Simulation summary

Si–N bond cleavage in the silicon nitride cluster model Si(NH2)2(OH)-N(SiH3)2 by two HF molecules in aqueous solution, 3 further explicit waters, etchant at 1 mol/L, its parts already together, associative path
functional: ωB97M-V/C-PCM//B3LYP-D4
remark: this method missed its lab check
relative Gibbs energy of intermediate 3 (adduct, 25 °C, separated reactants = 0): -98.7 kJ/mol
ΔG(TS4) vs. separated reactants (2 H transfers, 25 °C): -32.7 kJ/mol
free energy ΔG of the fourth reaction intermediate referenced to infinitely separated reactants (adduct, 25 °C): -33.8 kJ/mol
Gibbs energy change from the isolated reactants to the fifth transition state (H transfer) at 25 °C: -25.5 kJ/mol
relative Gibbs energy of intermediate 5 (adduct, 25 °C, separated reactants = 0): -38.0 kJ/mol
relative free energy of TS6 (Si-N scission, 25 °C, isolated reactants = 0): -35.3 kJ/mol

Mo(CH2CHCHCH2)3(ads) on NH-precovered Mo(110) with a NH areal density of 9.1 × 10^14 cm⁻², 1.75 nm² cell
functional: rev-vdW-DF2
remark: an adsorbed state may be short-lived; the layer has a lower arrangement that the search missed
d(C_ads–Mo_surf), shortest: 2.25 Å
maximum Mo-C bond length within the adsorbate: 2.48 Å
length of the longest C-C bond within the adsorbed species: 1.49 Å

a-InGaZnO4 (6.9 OH/nm²), loss peak (mostly the O-H stretch of OH bonded to Ga and Mo) in the infrared difference spectrum (after less before, reacting groups only, field normal to the surface, 20 cm-1 line width) of the step O-MoO2Cl* + H2O → O-MoO2(OH)* + HCl (earlier: MoO2Cl2 binds at O-H and loses Cl as HCl), 1.2 nm² cell
functional: r2SCAN+rVV10
remark: such values missed their lab check in r2SCAN+rVV10; one small patch, and a learned potential made the glass; the product may have lower forms
harmonic frequency: 3810 cm⁻¹

amorphous In-Ga-Zn oxide (In:Ga:Zn = 10:1:1), O atom (neighbours In at 2.01 Å (which has 5 O), In at 2.08 Å (6 O); 3.85 Å from the defect) at an O vacancy (charge +2; the missing O was bonded to 2 In and 1 Ga; nearest metals Ga at 1.3 Å, In at 2.4 Å, In at 2.5 Å, Zn at 2.9 Å and In at 3.3 Å)
functional: HSE06 ΔSCF on r2SCAN geometries
remark: not checked against measurements; a learned potential made the glass; includes a lasting rearrangement of the glass; without the cell's charged background, about 0.2 eV higher per unit of positive charge
ΔBE(O 1s) relative to the O mean in the defect-free film: -1.12 eV

amorphous In-Ga-Zn oxide (In:Ga:Zn = 3:2:1), O atom (bonded to 3 In and 1 Ga; 2.56 Å from the defect) at an O vacancy with one H 2.3 Å away (charge -1; as H on metal; the missing O was bonded to 2 In and 2 Ga; the metals nearest to the vacant site are In at 1.8 Å, Ga at 2.2 Å, In at 2.4 Å, Ga at 2.4 Å and In at 2.8 Å)
functional: r2SCAN
remark: not checked against measurements; a learned potential made the glass; metals trap two of the electrons, and in HSE06 such forms are almost never as stable as charge +1; without the cell's charged background, about 0.2 eV higher per unit of positive charge; with the core hole its sign may differ
initial-state O 1s binding energy relative to the average for oxygen in the defect-free film: -0.02 eV
initial-state contribution to the O 1s binding energy shift, referenced to the same atom with no defect present: -0.22 eV

antipolar orthorhombic (Pbca) Hf0.5Zr0.5O2 doped with 6.25 cat.% Er, charge-compensated by oxygen vacancies on 1.56% of the O sites, clamped to the polar phase's (001) plane at 0% biaxial strain, in its own lowest orientation, one quasi-random Hf15Zr15Er2O63 cell
functional: LDA
remark: not checked against measurements
relative energy with respect to the ferroelectric Pca2_1 film: -10.7 meV per formula unit

Zn2SnO4 (P4122) with H on 3.12% of the O sites (1.5×10²¹ cm⁻³), periodic array of neutral dopants, site beside 3 Zn and 1 Sn, at the undoped r2SCAN lattice, site symmetry 1, no spin-orbit coupling
functional: r2SCAN
remark: the same calculation in HSE06 missed its lab check
calculated change in the gap between the host-like VBM and CBM on doping: 0.284 eV

Ta5N6 (tantalum nitride) [P63/mcm, #193], Ge at the Ta position, the lowest of the inequivalent sites
functional: r2SCAN
Ge Bader charge: 1.84 e
atomic magnetic moment of germanium: 0 Bohr magnetons
trace of the relaxation volume tensor: -0.2 Å3
d_min(Ge-N): 2.07 Å

*WO(C6H6) → *W(C6H6) + *O over W(110)
functional: rev-vdW-DF2
remark: the barrier may be far too high, as the path may not begin at the reactant's lowest pose
breaking W-O bond distance at the TS: 2.87 Å
magnitude of the imaginary frequency at the transition state in the rigid-slab approximation: 261 cm⁻¹
q_Bader(ads) at the TS: -2.25 e
zero-point vibrational energy correction to the forward reaction barrier: -0.04 eV

monoclinic HfO2, defect pair of W at the Hf position and a vacant O site, on the O site with 4 Hf neighbours at a mean 2.20 Å, net spin 2 μB at charge +2 and 1 μB at charge +1, in a metastable form at charge +2
functional: HISS + one-dimensional multiphonon theory with HSE06 coupling
remark: other routes probably dominate; such values missed their lab check badly, and real capture can be far faster
direct nonradiative multiphonon electron capture cross section at T = 300 K, initial charge state +2: 8.5e-21 cm²

MgO [Fm-3m], Hg on Mg's site, charge -1, spin 1/2, about Oh symmetry, nucleus: Mg with 6 O at 2.10 to 2.13 Å, 2.97 Å from the atom with the most spin, mean of 12 alike
functional: PBEsol on HSE06 geometries
magnesium-25 quadrupole coupling constant eQV_zz/h: 2.55 MHz
atomic spin population (Voronoi partitioning): 0.005 electrons

a free-standing (100) film of 6 cation layers cut from polar orthorhombic (Pca21) Hf0.5Zr0.5O2, polar axis c, Hf and Zr in alternate planes, 1×2 cell, bare, doped with 1 Ce for Hf per 51 Å² cell, dopants in the second cation layer at the face with the lower vacuum level before doping
functional: LDA on r2SCAN+rVV10 geometries
remark: the same calculation in r2SCAN+rVV10 missed its lab check
segregation energy of Ce from the film's middle, negative if favorable: -0.068 eV per Ce

sapphire (Al2O3), Ir at the Al position, charge -1, spin 1/2, about C1 symmetry, nucleus: O with 3 Al at 1.82 to 2.01 Å and 1 Ir at 2.08 Å, 2.08 Å from the atom with the most spin
functional: PBEsol on HSE06 geometries
isotropic hyperfine interaction with the oxygen-17 nucleus: -8.97 MHz
A_dip(¹⁷O) (A∥ = A_iso + 2A_dip): -2.01 MHz
C_Q(¹⁷O): 2.94 MHz
atomic spin population (Voronoi partitioning): 0.009 electrons

iodine-doped CdTe (F-43m) with a dopant concentration of 9.0×10²⁰ atoms/cm³ (6.25% of the tellurium replaced), periodic array of neutral dopants, at the undoped r2SCAN+rVV10 lattice, no spin-orbit coupling
functional: LAK on r2SCAN geometries
remark: the same calculation in HSE06 missed its lab check
calculated energy gap change of the dopant-free host with an equal number of excess electrons in a homogeneous neutralizing background: -0.008 eV

MoC (molybdenum carbide) [P-6m2, #187], Li interstitial
functional: r2SCAN
remark: not checked against measurements
Li defect formation energy (reference: elemental bulk Li): 2.38 eV

amorphous In-Ga oxide (In:Ga = 2:1), O atom (bonded to 2 In and 1 Ga at 1.84 to 2.20 Å), defect-free, quenched sample 6
functional: HSE06 on r2SCAN geometries
remark: such values missed their lab check; a learned potential made the glass
C_Q(¹⁷O): 3.76 MHz

clean GaN(10-10), reaction N2H4(g) → NH2* + NH2* (dissociative adsorption; NH2 goes to the Ga atom and NH2 to the N atom) at two top atoms that face each other across a trough (bare Ga and bare N), 1.32 nm² cell
functional: transition-state theory on HSE06-D3(BJ)//r2SCAN+rVV10
remark: r2SCAN+rVV10 missed its lab check on barriers
log10 r (r in s⁻¹ per free site), from the gas phase at 1 Torr and 700 °C: -1.4
log10 r (r in s⁻¹ per free site), from the gas phase at 1 Torr and 900 °C: -0.7
log10 r (r in s⁻¹ per free site), from the gas phase at 1 Torr and 1100 °C: -0.2
common logarithm of the rate constant in s⁻¹ for the adsorbed reactant to cross the barrier at 700 °C: 0.4
common logarithm of the rate constant in s⁻¹ for the adsorbed reactant to cross the barrier at 900 °C: 2.9
common logarithm of the rate constant in s⁻¹ for the adsorbed reactant to cross the barrier at 1100 °C: 4.6

the gas-phase addition Mo((CH3)3CN)2Cl2 + BCl3 → Mo(BCl2NC(CH3)3)((CH3)3CN)Cl3
functional: transition-state theory with Eckart tunneling on r2SCAN-D4//ωB97X-D3(BJ)
remark: not checked against measurements; may be far slower at low pressure
log₁₀ of the second-order rate constant (cm³ molecule⁻¹ s⁻¹) in the infinite-pressure limit at 100 °C: -18.8
log₁₀ of the second-order rate constant (cm³ molecule⁻¹ s⁻¹) in the infinite-pressure limit at 200 °C: -18.3
log₁₀ of the second-order rate constant (cm³ molecule⁻¹ s⁻¹) in the infinite-pressure limit at 300 °C: -17.9
log₁₀ of the second-order rate constant (cm³ molecule⁻¹ s⁻¹) in the infinite-pressure limit at 400 °C: -17.6

Nb2O5 (amorphous), reaction Nb-O + H2S → Nb-SH + H-O of one molecule with one Nb-O bond, at one 3.39 Å bond picked for a low transition state, with the attacked Nb bonded to 5 O, and the leaving O to 2 Nb at angles of 113° and 134° to the bond
functional: rev-vdW-DF2 on r2SCAN+rVV10 geometries
remark: barely checked against measurements; a learned potential made the glass; other bonds change too; probably about 0.2 eV too low, to judge by coupled cluster on molecules; the search is unsure in glasses with a metal; the attacked bond doesn't fully break; a higher saddle may lie on the way
E_act with respect to the molecule's most favorable state next to the bond: 0.27 eV

cubic Y2O3 [Ia-3, #206], H interstitial, net spin 0 μB at charge +1 and 1 μB at charge 0
functional: HISS
remark: one charge is never the lowest (negative U); from an extrapolated curve; such barriers missed their lab check, and real ones can be far lower
classical activation energy for electron capture at charge +1, from the CC diagram: 0.11 eV
E_b (Marcus), electron capture, q = +1: 0.11 eV

interstitial F at the Σ5 (310)[001] symmetric tilt grain boundary in θ-CuAl2, 1.1 solute atoms per nm²
functional: r2SCAN
remark: may include another fault beside the boundary
minimum F–Al separation: 1.76 Å
grain boundary expansion relative to the clean boundary, measured along the boundary normal: 0.04 Å

a shorted capacitor of polar (Pca21) HfO2 (111) between Cr(111) electrodes, 6 cation planes thick, bcc Cr strained to fit the film, abrupt single-domain model, polarization counted from cubic fluorite
functional: PBEsol with a finer k-mesh on r2SCAN+rVV10 geometries
remark: the same calculation in HSE06 missed its lab check; the electrode is strained by up to 5.6%; sensitive to spin
Φ_n (P pointing away from the interface): 1.17 eV
electron barrier height for polarization directed toward the interface: 1.58 eV
φ_Bp at the interface where P points from the electrode into the film: 3.24 eV
hole SBH at the interface on the head side of the polarization vector: 2.84 eV

initially adsorbate-free TiN(100) slab with H added at an areal density of 8.4 nm⁻², recoil ejection of NH3 from the surface, kick along the outward normal to the group NH3 as a whole, which has 1 N-Ti bond to the surface and whose N lies 0.65 Å below the highest atom, 0.71 nm² cell at 0 K
functional: RPBE on r2SCAN geometries
remark: not checked against measurements
neutral NH3 removal energy at frozen geometry: 1.01 eV

ordered Hf0.5Zr0.5O2 [Pc, #7], defect pair of F at the O position and La at the Hf position, polar orthorhombic phase, Hf and Zr in alternate (001) planes, charge -1, spin 1/2, on the O site with 1 Hf and 2 Zr at a mean 2.11 Å, about C1 symmetry, nucleus: Zr with 6 O at 2.10 to 2.40 Å and 1 F at 2.16 Å, with the most spin
functional: r2SCAN on HSE06 geometries
remark: not checked against measurements
e²qQ/h (⁹¹Zr): 23.1 MHz

an O vacancy with added H and F near the interface of orthorhombic Hf0.5Zr0.5O2(100) on amorphous SiO2, 0.3 Å into the orthorhombic Hf0.5Zr0.5O2 from interface 1
functional: r2SCAN
remark: one site in one model; shallow levels aren't counted
favoured charge state with the Fermi level at the valence band edge of orthorhombic Hf0.5Zr0.5O2: 2 e
lowest-formation-energy charge state at the CBM of orthorhombic Hf0.5Zr0.5O2: -2 e

bimolecular oxidative-addition reaction between Pt(PF3)3(g) and CH3CH2I(g) producing Pt(C2H5)I(PF3)3(g)
functional: transition-state theory with Eckart tunneling on PW6B95-D3(BJ)//ωB97X-D3(BJ)
remark: the same calculation in ωB97M-V missed its lab check on rates; may be far slower at low pressure; backside and radical paths weren't searched
log₁₀ of the second-order rate constant (cm³ molecule⁻¹ s⁻¹) in the infinite-pressure limit at 100 °C: -29.5
log₁₀ of the second-order rate constant (cm³ molecule⁻¹ s⁻¹) in the infinite-pressure limit at 200 °C: -26.5
log₁₀ of the second-order rate constant (cm³ molecule⁻¹ s⁻¹) in the infinite-pressure limit at 300 °C: -24.5
log₁₀ of the second-order rate constant (cm³ molecule⁻¹ s⁻¹) in the infinite-pressure limit at 400 °C: -23.1

elementary step HCOOH* → HCO* + OH* over Ir(111) at a (Cp) precoverage of 1.9 per nm², 1.61 nm² cell
functional: rev-vdW-DF2
remark: this method missed its lab check on clean surfaces' barriers; the layer has a lower arrangement that the search missed; the clean surface's cell may differ in width
TS energy shift, covered minus clean surface, gas-referenced: 0.05 eV

Cl monomer on Rh(100)
functional: transition-state theory on RPBE with r2SCAN+rVV10's prefactor
remark: the same calculation in r2SCAN+rVV10 missed its lab check on barriers
adatom hop rate per path along the easy diffusion direction at 25 °C: 5.2e+10 s⁻¹

[Ru(C3H2O4)2(H2O)2]2− in water, octahedral, singlet, ligand bound by 4 carboxyl O; ligand, in any protonation state: malonate
functional: ωB97M-V/SMD//B3LYP-D4 with no outer waters
intrinsic atomic orbital (IAO) charge of the Ru atom: 0.86 e
mean intrinsic atomic orbital charge per malonate ligand: -1.57 e
average IAO charge per water ligand: 0.14 e
intrinsic atomic orbital (IAO) charge of the most positive hydrogen: 0.429 e

monoclinic HfO2(001)/amorphous SiO2 stack, O atom (bonded to 1 Al at 1.81 Å and 2 Hf at 2.16 to 2.33 Å; bonded to the added Al; 1.9 Å into the monoclinic HfO2 from the interface) at an O vacancy with 2 Al in place of 2 Hf beside it (charge 0; 1.3 Å into the monoclinic HfO2 from the interface) in a stack
functional: HSE06
remark: one small model of the interface
ground-state intrinsic atomic orbital charge q_IAO of O: -0.89 e

ZnS (wurtzite), stress-free
functional: HSE06 on r2SCAN+rVV10 geometries
remark: this method missed its lab check
calculated E_g: 3.50 eV

interstitial H near the interface of amorphous La2O3 on amorphous HfO2, 5.3 Å into the amorphous La2O3 from interface 2, bonded to 1 La + 1 O at charge +1, bonded to 3 La at charge -1
functional: HISS
remark: one site in one model; includes a wider rearrangement of the stack; the H stays a proton, with its electrons on the stack's own atoms; the same calculation in HSE06 missed its lab check
effective correlation energy U_eff at charge state 0: -2.05 eV